{"formula": "polar o-phase (Pca21) HfO2 (111) film with 3 layers of metal ions and vacuum on both sides", "case": "polar axis c, with 4 × (O replaced by 2 F) on each face per 45 Å² cell, faces named by its polarization as cut", "xc": "HSE06 on r²SCAN+rVV10 geometries", "remark": "not checked against measurements; the film left that phase as it relaxed, and what it became depends on the search", "excess energy per surface area (mean of both faces, relative to the crystal and free HF and H2O at 0 K) [J/m²]": -0.934, "energy relative to the bulk monoclinic (P21/c) phase and free HF and H2O at 0 K [meV per cation]": -364.1, "energy change from the bare film (per O replaced by 2 F, taking up HF and giving off H2O, negative if favorable) [eV]": -1.555, "vacuum level at the polarization's positive face minus that at its negative face [eV]": 0.46}
{"formula": "polar o-phase (Pca21) ZrO2 (001) film with 6 layers of metal ions and vacuum on both sides", "case": "polar axis c, with 2 × (O replaced by NH) on each face per 27 Å² cell, faces named by its polarization as cut", "xc": "PBEsol on r²SCAN+rVV10 geometries", "remark": "not checked against measurements; the film left that phase as it relaxed, and what it became depends on the search", "excess energy per surface area (mean of both faces, relative to the crystal and free NH3 and H2O at 0 K) [J/m²]": 2.710, "energy relative to the bulk monoclinic (P21/c) phase and free NH3 and H2O at 0 K [meV per cation]": 804.8}
{"formula": "polar o-phase (Pca21) Hf0.5Zr0.5O2 (100) film with 4 layers of metal ions and vacuum on both sides", "case": "polar axis c, Hf and Zr in alternate planes, in-plane lattice relaxed, with areas as cut, bare, faces named by its polarization as cut", "xc": "HSE06 on r²SCAN+rVV10 geometries", "remark": "not checked against measurements; the film left that phase as it relaxed, and what it became depends on the search", "excess energy per surface area (mean of both faces, relative to the crystal) [J/m²]": 0.920, "energy relative to the bulk monoclinic (P21/c) phase [meV per cation]": 432.8, "vacuum level at the polarization's positive face minus that at its negative face [eV]": 0.01}